Computed values

Crystal; Space group; System; Functional; Remark; Result
thermal ALD of RuSi on Ru/Si-terminated CsCl-type RuSi(110) from Ru(EtCp)2, then SiH3Cl; -; doses: 10 Pa for 2 s then 100 Pa for 10 s, with 5 s purges; a mean-field microkinetic model on r2SCAN+rVV10//rev-vdW-DF2 (worse than guessing on published processes); "this model missed its lab check; growth from the precursor alone may be false; the model has no sink for the precursor's carbon, so any that stays limits growth; saturation is unsure, as dense layers rebuild the surface; no growth of RuSi, with solid C favoured; that may be false, as this functional puts deposition too far uphill"; "net number of Ru atoms deposited per unit area per cycle at 100 °C 0.00 atoms/nm²; net number of Si atoms deposited per unit area per cycle at 100 °C 0.00 atoms/nm²; net number of Ru atoms deposited per unit area per cycle at 200 °C 0.00 atoms/nm²; net number of Si atoms deposited per unit area per cycle at 200 °C 0.00 atoms/nm²; net number of Ru atoms deposited per unit area per cycle at 300 °C 0.00 atoms/nm²; net number of Si atoms deposited per unit area per cycle at 300 °C 0.00 atoms/nm²"
reaction AlH3(PH3)(g) → AlH2(PH3)(g) + H(g); -; -; B2GP-PLYP-D3(BJ)//ωB97X-D3(BJ); not checked against measurements; bond dissociation energy at 0 K 3.52 eV
gas-phase unimolecular decomposition of the Sn(SiCl3)Cl3 cation to the SnCl3 cation and neutral SiCl3; -; -; ωB97M-V//ωB97X-D3(BJ); not checked against measurements; ΔE_diss(0 K) 1.41 eV
beta-trisilicon tetranitride; #176; Mg_{i} center, net charge +2 e; PBEsol (partly with r2SCAN force constants) + T-matrix; "not checked against measurements; the defect's scattering is probably a little low; a weak resonance can come from the cell's size; this method makes the pure crystal's conductivity far too high; rough, as an atom is too loosely held to be harmonic"; phonon-scattering resonance frequency f_res 2.9 THz
periclase (magnesium monoxide); -; Re_{Mg} center; r2SCAN with HSE06 band edges; "spin-orbit coupling matters here, and is left out; less sure for a partly filled d or f shell; an unsure finite-size correction; the host's gap may be too narrow"; "(2+/3+) defect level above the top of the valence band 1.12 eV; (2+/3+) defect level below the bottom of the conduction band 5.42 eV"
bare anatase TiO2(101); -; ordered monolayer of the thiol C4H10S (R-SH → RS* + H*, R = butyl, H* on a surface anion); BEEF-vdW on rev-vdW-DF2 geometries; "this kind of calculation missed its lab check; at one density or more, protons moved, so the layer isn't quite the equation's product"; packing density with the lowest energy per molecule among 2.58, 3.45 and 5.17 2.58 molecules/nm²
a-InGaZnO4 model prepared by cooling at 3 K/ps; -; "Ga atom (bonded to 4 O; 2.49 Å from the defect) at interstitial H (charge -1; as H on metal; nearest metals Ga at 1.7 Å, Zn at 1.8 Å, Ga at 2.5 Å, In at 2.9 Å and In at 3.2 Å)"; DFT-r2SCAN; "not checked against measurements; a learned potential made the glass; usually not the lowest form at this charge; without the cell's charged background, about 0.2 eV higher per unit of positive charge; with the core hole its sign may differ"; "ΔE_B(Ga 1s, initial state) with respect to the pristine-film Ga average 0.22 eV; initial-state ΔBE(Ga 1s) vs. the same atom without the defect 0.28 eV"
the gas-phase reaction HfCl4 + Si(OOH)(OSiH3)3 → Hf(OOSi(OSiH3)3)Cl3 + HCl; -; "second reactant: a molecular model of a hydroperoxide; surface modeled: silica"; ωB97M-V//ωB97X-D3(BJ); "not checked against measurements; another of the model's groups binds in the highest saddle, which may lie too low"; enthalpy of activation at 298 K (singlet pathway, from separated reactants) -29.2 kJ/mol
tetragonal (P42/nmc) Hf0.5Zr0.5O2 doped with Al on 6.25% of the cation sites, with compensating vacancies on 1.56% and uncompensated vacancies on 3.12% of the O sites; -; fully relaxed, single Hf15Zr15Al2O61 SQS; DFT-r2SCAN; "not checked against measurements; the tetragonal cell is distorted, and is tetragonal only on average; the cell is held, and may deform if free; the atoms moved further after the cell was relaxed, which leaves some stress"; orientationally averaged ε_∞ 5.14
Si(100)-(2×1), with one F on each dimer atom; -; etch step (*Si)2(*SiF)SiF → the surface without it + SiF2(g) (SiF2 leaving, with its neighbour's F), 1.18 nm² cell; rev-vdW-DF2//r2SCAN+rVV10; not checked against measurements; ΔE to separated products, best site found 4.13 eV
a-HfO2 with a surface OH coverage of 6.7 per nm²; -; "reaction [C6H13S]* + HfCp(NMe2)3 → NMe2* + [C6H13S]Hf(C5H5)(NMe2)2 (HfCp(NMe2)3 = (cyclopentadienyl)tris(dimethylamido)hafnium) at a full inhibitor layer of hexanethiol (bound by HexSH + OH* → C6H13S* + H2O; 4.2 per nm²), less one molecule per cell,, A = 1.19 nm², P = 10 Pa"; transition-state theory on r2SCAN+rVV10; "not checked against measurements; from a constrained structure, not a true saddle; one patch of a glass that a learned potential made; with estimated vibrations"; "log₁₀ of the net reaction rate per surface site (s⁻¹) at 150 °C, side reactions ignored -16.2; log₁₀ of the net reaction rate per surface site (s⁻¹) at 250 °C, side reactions ignored -14.5; log₁₀ of the net reaction rate per surface site (s⁻¹) at 350 °C, side reactions ignored -13.3"
Mo3S4; R-3; r2SCAN structure; r2SCAN+SOC; -; ⟨v_F⟩ 1.96 ×10⁵ m/s
Al2Ba; #227; r2SCAN-optimized geometry; PBEsol + Boltzmann transport with a constant mean free path; "the same calculation in r2SCAN missed its lab check; the mean Hall coefficient's sign depends on the scattering that is assumed"; initial slope dρ_H/dB of the ordinary Hall resistivity at 295 K (negative if electron-like) 3.99 ×10⁻¹⁰ m³/C
CHCHCHCHC + O → CCHCHCHC + OH reaction with all species adsorbed on Ru(10-11); -; -; rev-vdW-DF2; this method missed its lab check; energy barrier measured from the isolated adsorbed reactants 1.31 eV
InAs (F-43m) with S on 3.12% of the As sites (5.6×10²⁰ cm⁻³); -; periodic array of neutral dopants, at the undoped r2SCAN+rVV10 lattice, no spin-orbit coupling; DFT-r2SCAN; not checked against measurements; "rigid-band Fermi level above the CBM of the pristine host at the same electron density 1.313 eV; D(E_F) for rigid bands of the pure host at matched electron density 3.1e+21 per eV per cm³"
dissociation step [Zr(OH)3(H2O)3]⁺ = [Zr(OH)4(H2O)2] + H⁺ (aqueous); -; -; LC-ωPBE-D3(BJ)/SMD//B3LYP-D4 with no outer waters and a literature proton hydration energy; "the same calculation in ωB97M-V/SMD missed its lab check; the method's mean absolute error on like measurements is 4.1 log units"; pKa (25 °C) 6.1
TaC; Fm-3m; randomly placed O atoms on C sites, 12.0 per 100 lattice sites, or 24% of the C sites; LDA on PBEsol geometries; -; g(E_F), electronic density of states per atom at the Fermi level 0.33 states/(eV atom)
unsupported 8-cation-layer ZrO2 (011) slab cleaved from the monoclinic P21/c phase; -; surface loading of 4 H2O for every 38 Å² of each face; LDA on r2SCAN+rVV10 geometries; "not checked against measurements; some molecules are loosely bound and turn easily; sensitive to the arrangement of H"; absolute vacuum-level difference between the two surfaces 0.01 eV
Ta; Im-3m; step along [1-11] on the (110) surface, unreconstructed, one layer high, from the vicinal (5 4 -1) surface with terraces 12.1 Å wide; DFT-PBEsol; such dipoles came out smaller than the few measured ones; electric dipole moment of one repeat length of step (positive for work function change ΔΦ < 0) 0.348 D
the reaction Rh(EtCp)(cod)* + O* → Rh(cod)* + cyclo[C(CH2CH3)(O)CHCHCHCH]* on Rh(211); -; cod: 1,5-cyclooctadiene; r2SCAN+rVV10//rev-vdW-DF2; "this method puts whole depositions too far uphill; the slab's lower magnetic state isn't used"; ΔE_rxn (species adsorbed separately) -0.73 eV
third intermediate in the aqueous cleavage of the Si-Si bond of SiF-Si at a corner of a ten-atom cage cut from silicon and capped with H, as on a (111) face (a cluster model of silicon) by F⁻; -; "3 further explicit waters, etchant at 1 mol/L, associative path; at this point: with the bond broken and a new group on the center"; ωB97M-V/SMD//B3LYP-D4; -; "IAO charge on the central Si atom 1.16 e; IAO atomic charge on the departing Si atom -0.30 e; Wiberg bond index (WBI) for the new Si-O bond 0.37"
polar Pca2₁ phase of HfO2 with 18.8 cat.% Ce; -; zero stress, single Hf26Ce6O64 SQS, homogeneous polarization switching via the tetragonal phase; r2SCAN+rVV10; "this method missed its lab check; real films switch at far lower fields"; "theoretical intrinsic coercivity from the steepest slope of the polarization-reversal path, forward 10.7 MV/cm; intrinsic coercive field from the maximum slope of the switching path, backward 9.7 MV/cm"
wurtzite AlN with Mg on 4.17% of the cation sites and Zr on 4.17% of the cation sites; -; stress-free, one quasi-random Al44Mg2Zr2N48 cell, single domain; r2SCAN+rVV10; not checked against measurements; "stress-form piezoelectric constant (e33) 1.72 C/m²; stress-form piezoelectric constant (e31) -0.63 C/m²; stress-form piezoelectric constant (e15) -0.32 C/m²; e31,f -1.21 C/m²"
Ge(111) with a single chlorine atom chemisorbed on each first-layer germanium atom; -; etch step (*Ge)3GeCl + MeOH(g) → (*Ge)3Ge(OCH3) + HCl(g) (MeOH replacing Cl), 1.25 nm² surface cell; RPBE//r2SCAN+rVV10; not checked against measurements; "adsorption energy of the pre-reaction complex (negative if exothermic) 0.11 eV; ΔE (separated reactants → separated products) 0.59 eV; reaction energy from separated reactants to adsorbed products 0.77 eV; desorption energy E_des of the volatile product -0.18 eV"
gas-phase reaction NH3 + Si(OH)(OSiH3)3 → H2O + Si(NH2)(OSiH3)3; -; "second reactant: a molecular model of a lone silanol; surface modeled: silica"; CCSD(T)//ωB97X-D3(BJ); not checked against measurements; ΔH of reaction at 298 K 45.1 kJ/mol
hydroxylated α-cristobalite SiO2(101) with 4.9 single silanols per nm²; -; "reaction O-SiH3* + N2O → O-SiH2(OH)* + N2 (oxidant's insertion; following O-H* + SiH3(NiPr2) → O-SiH3* + HNiPr2; the grafted Si is bonded to one O of the surface), 1.63 nm² surface cell"; transition-state theory on ωB97M-V//r2SCAN+rVV10 with a CCSD(T) cluster correction; not checked against measurements; "log10 of the reaction rate per free site in s⁻¹ from the gas at 1 Torr and 100 °C -21.4; log10 of the reaction rate per free site in s⁻¹ from the gas at 1 Torr and 200 °C -16.2; log10 of the reaction rate per free site in s⁻¹ from the gas at 1 Torr and 300 °C -12.7; log10 of the reaction rate per free site in s⁻¹ from the gas at 1 Torr and 400 °C -10.3; common logarithm of the rate constant in s⁻¹ for the adsorbed reactant to cross the barrier at 100 °C -15.5; common logarithm of the rate constant in s⁻¹ for the adsorbed reactant to cross the barrier at 200 °C -9.6"
Mg-doped polar orthorhombic HfO2 (Pca2₁) with Mg on 3.12% of cation sites and charge-compensating vacancies on 1.56% of O sites; -; Hf31MgO63 SQS (one configuration), (001) film, in-plane strain 0% biaxial, single domain, long axis labelled 1, polarization axis labelled 3 with its sense taken from the fluorite parent; DFT (LDA); not checked against measurements; effective piezoelectric coefficient d33,f of a clamped film along the film normal -3.32 pm/V
amorphous In-Ga-Zn-O (In:Ga:Zn = 2:2:1); -; "13 O atoms (those within 4 Å of the defect) at interstitial H (charge -1; as H on metal; nearest metals Ga at 1.7 Å, Zn at 1.8 Å, Zn at 2.7 Å, Ga at 3.0 Å and Ga at 3.1 Å)"; DFT-r2SCAN; "not checked against measurements; a learned potential made the glass; usually not the lowest form at this charge; without the cell's charged background, about 0.2 eV higher per unit of positive charge"; average initial-state O 1s core-level binding energy shift relative to the same atoms in the defect-free structure -0.22 eV
(110)-oriented W with a (2×1) superstructure of O in threefold hollows (one O per two surface W atoms); -; reaction aniline → NHPh* + H* (by N-H scission, on the surface's metal atoms), 1.13 nm² supercell; rev-vdW-DF2//r2SCAN+rVV10; r2SCAN+rVV10 missed its lab check on barriers; "activation energy from the adsorbed state 1.09 eV; ΔE_TS (vs. separated reactants) -0.09 eV"
dissociation of adsorbed COOH into adsorbed CO2 and H on Cu(111); -; -; optB88-vdW//rev-vdW-DF2; not checked against measurements; ΔE_rxn (species adsorbed separately) -0.52 eV
corundum (aluminum(III) oxide); -; Ru_{i} center, total magnetic moment 1 μB for q = +3 and 0 μB for q = +2, metastable configuration at q = +2; DFT-HSE06; -; "ΔQ (+3/+2) 0.99 amu^½ Å; maximum atomic displacement between charge states +3 and +2 0.07 Å"
Re(0001) with 8.6 O per nm² on its terrace; -; etch step *ReO + *O → ReO2(g) (the Re is an adatom, and takes O from the terrace), 1.05 nm² cell; r2SCAN+rVV10; not checked against measurements; energy of reaction forming the adsorbed product, lowest-energy structure found -0.02 eV